{"compound": "free pair of neutral cadmium and iridium atoms", "system": "head-on impact, CM-frame energies, lowest electronic state obtained", "method": "scalar-relativistic r2SCAN", "remark": "not checked against measurements", "distance of closest approach (at 300 eV) [Å]": 0.986, "distance of closest approach (at 1000 eV) [Å]": 0.744, "distance of closest approach (at 3000 eV) [Å]": 0.548}
{"compound": "gas-phase dissociation TaCl5(SMe2)⁻ → TaCl5⁻ + Me2S", "method": "ωB97M-V//ωB97X-D3(BJ)", "remark": "not checked against measurements", "dissociation energy at 0 K [eV]": 0.72}
{"compound": "amorphous SiO₂ with 4.1 OH per 100 Å² of surface", "system": "HfCl4 adsorbed on a full inhibitor layer of benzotriazole (bound by benzotriazole + OH* → C6H4N3* + H2O; 2.1 per nm²), 1.45 nm² periodic slab model", "method": "r2SCAN+rVV10", "remark": "one patch of a glass that a learned potential made; the slab has a lower form", "shortest distance from the molecule's Hf to the surface's O [Å]": 2.29, "height of the precursor's Hf above the undisturbed layer's top heavy atom [Å]": -0.9, "net Bader charge of the adsorbed molecule [e]": -0.05}
{"compound": "β-trisilicon tetranitride", "system": "Si_N–V_N complex, defect charge +1, C1 point symmetry", "method": "HSE06 at r2SCAN's lattice", "bond length Si-N (at the defect) [Å]": 1.942}
{"compound": "clean (001) surface of C54-type TiSi₂", "system": "reaction RuCpEt(CO)2 → C9H9O2Ru* + H* (by C-H scission; RuCpEt(CO)2 = dicarbonyl(cyclopentadienyl)(ethyl)ruthenium), in-plane cell area 1.57 nm², pressure of the gas 10 Pa", "method": "transition-state theory on rev-vdW-DF2//r2SCAN+rVV10", "remark": "this method missed its lab check on sticking probabilities; assumes that the H is carried off; includes a rearrangement of the surface; the adsorbed molecule has a nearly broken bond; the product is barely a minimum; the slab has a lower form; with estimated vibrations", "log10 of the net rate per site in s⁻¹, ignoring competing reactions (150 °C)": 4.1, "log10 of the net rate per site in s⁻¹, ignoring competing reactions (250 °C)": 4.2, "log10 of the net rate per site in s⁻¹, ignoring competing reactions (350 °C)": 4.1, "log10 of the net rate per site in s⁻¹, ignoring competing reactions (450 °C)": 4.1}
{"compound": "CH₃CH(CH₃)CH(CH₃)CH₃* dissociation to CH₃CH(CH₃)C(CH₃)CH₃* + H* at the (0001) surface of ruthenium", "method": "RPBE//rev-vdW-DF2", "energy of the transition state relative to the gas-phase reactant [eV]": 1.82}
{"compound": "perfect crystal of fcc Ir", "system": "tension normal to (111) at 0 K, lateral lattice fixed, no shear, smallest cell so no slip is possible, tensile stress positive", "method": "RPBE", "normal stress (at 18% strain) [GPa]": 47.1, "normal stress (at 18.75% strain) [GPa]": 46.9, "normal stress (at 19.5% strain) [GPa]": 46.7, "normal stress (at 21% strain) [GPa]": 46.0, "normal stress (at 24% strain) [GPa]": 43.9, "normal stress (at 27% strain) [GPa]": 41.0}
{"compound": "sinoite (disilicon dinitride oxide)", "system": "F_O–Hᵢ complex, defect charge -2, C1 point symmetry", "method": "RPBE at r2SCAN's lattice", "remark": "the structure may be metastable in r2SCAN", "bond length H-Si (at the defect) [Å]": 1.567, "bond length F-Si (at the defect) [Å]": 1.771}
{"compound": "the reaction CHCHCCHO* → CHCHCCH* + O* on Cu(111)", "method": "harmonic transition-state theory on rev-vdW-DF2", "remark": "this method missed its lab check on barriers", "log10 of the forward rate constant in s⁻¹ (200 °C)": -7.2, "log10 of the forward rate constant in s⁻¹ (300 °C)": -3.7, "log10 of the forward rate constant in s⁻¹ (400 °C)": -1.2, "log10 of the backward rate constant in s⁻¹ (300 °C, per site at unit coverages)": 3.9}
{"compound": "gaseous TaH2", "system": "name: tantalum dihydride", "method": "B2GP-PLYP-D3(BJ)//ωB97X-D3(BJ)", "remark": "the doublet is spin-contaminated, so the true gap may differ much; a ground state's spin is unsure", "electronic energy of the doublet relative to the quartet [eV]": 0.16}
{"compound": "amorphous Ga-Zn oxide (Ga:Zn = 1:1)", "system": "O atom (bonded to 2 Ga and 1 Zn; 3.26 Å from the defect) at interstitial H (charge -1; as H on metal; nearest metals Ga at 1.6 Å, Ga at 2.2 Å, Ga at 3.0 Å, Zn at 3.1 Å and Zn at 3.3 Å)", "method": "r²SCAN", "remark": "such values missed their lab check; a learned potential made the glass; usually not the lowest form at this charge", "quadrupole coupling C_Q of ¹⁷O [MHz]": 5.70, "field-gradient asymmetry η": 0.50}
{"compound": "electron-attachment-induced fragmentation of vapor-phase TaClBr₂ into TaBr₂⁻ and neutral Cl", "method": "B2GP-PLYP-D3(BJ)//ωB97X-D3(BJ)", "remark": "not checked against measurements; a ground state's spin is unsure", "thermochemical threshold energy at 0 K [eV]": 3.04}
{"compound": "amorphous AlN network", "system": "one H2 molecule, guest at the saddle point in one glass model's migration bottleneck, inside a ring with 4 Al and 4 N members, centred 1.72 Å from the nearest atom before gas insertion, tightest contact H to N 1.65 Å", "method": "r2SCAN+rVV10", "remark": "a learned potential made the glass; for the intact gas, which may also react with the glass", "harmonic wavenumber of the guest with the glass held still (highest mode) [cm-1]": 3920, "harmonic wavenumber of the guest with the glass held still (2nd highest mode) [cm-1]": 1250, "harmonic wavenumber of the guest with the glass held still (3rd highest mode) [cm-1]": 1040, "harmonic wavenumber of the guest with the glass held still (4th highest mode) [cm-1]": 750, "harmonic wavenumber of the guest with the glass held still (5th highest mode) [cm-1]": 610}
{"compound": "decomposition of adsorbed MoO(NH₃)Cl to adsorbed MoOCl and NH₃ over the Mo/N-terminated (001) surface of β-Mo₂N", "method": "optB88-vdW//rev-vdW-DF2", "remark": "the same calculation in rev-vdW-DF2 missed its lab check", "activation barrier from the adsorbed reactant [eV]": 0.58}
{"compound": "gas-phase reaction AlMe2(OEt) → AlHMe2 + MeCHO", "method": "PBE0-D3(BJ)", "magnitude of the transition state's imaginary frequency [cm-1]": 182, "C-H distance in the transition state (breaking bond) [Å]": 2.219, "Al-O distance in the transition state (breaking bond) [Å]": 1.995, "Al-H distance in the transition state (forming bond) [Å]": 1.653}
{"compound": "oxygen interstitial defect in amorphous In-Ga-Zn oxide of metal composition In:Ga:Zn = 2:1:1", "system": "charge 0, as a peroxide ion, with O bonded to In at 2.25 Å, In at 2.38 Å, In at 2.43 Å, and O bonded to In at 2.27 Å, Ga at 2.34 Å, In at 2.47 Å", "method": "r²SCAN", "remark": "a learned potential made the glass", "O-O bond length [Å]": 1.476, "highest harmonic wavenumber of the defect's atoms, with the host held [cm-1]": 889, "mean Bader charge of that O [e]": -0.72}